| formula | symmetry | system | theory | remark | result |
|---|---|---|---|---|---|
| intermetallic Y₂ScGa₉ | P4/mmm | Tb_Y, on 1 of 4 sublattice sites | SevenNet-l3i5 (machine-learned potential) | - | energy of substitution 0.0 eV |
| calcium hexafluorosilicate | Fm3̄m | V_Si (q = 0), 32 atoms per supercell | DFT-LDA | - | total spin moment per cell 4 Bohr magnetons; max. atomic spin moment ms 0.589 Bohr magnetons |
| zirconium niobium nitride ZrNb₂N₃ | R32 | - | vdW-DF-cx | - | DOS within ~0.4 eV of EF 0.343 states/eV per atom |
| delta′-NbN | P63/mmc | F substituting for N, 1 in 18 | DFT (PBEsol) | - | DOS within ~0.4 eV of EF 0.259 states/eV per atom |
| copper indium oxide Cu₆InO₈ | Fm3̄m | - | DFT (PBEsol) | - | DOS within ~0.4 eV of EF 0.451 states/eV per atom; arithmetic mean of the Voigt and Reuss shear moduli 40.63 GPa; Young's modulus (Voigt–Reuss–Hill average) 111.7 GPa; single-crystal elastic constant C11 202.4 GPa; single-crystal elastic constant C12 121.8 GPa; single-crystal elastic constant C44 40.83 GPa |
| intermetallic Zr₆FeBi₂ | P31m | Zr_Bi (q = 0), 27-atom supercell, elemental reference states | r²SCAN+SOC | doubtful: it includes the strain energy of another functional's geometry | formation energy 2.0 eV |
| intermetallic YU₃Bi₄ | Pm3̄m | - | DFT (PBEsol) | - | net magnetization 1.0 μ_B/atom |
| ScZrPSe | R3m | P_Se (q = 0), 52 atoms per supercell | DFT-LDA | - | DOS within ~0.4 eV of EF 0.347 states/eV per atom |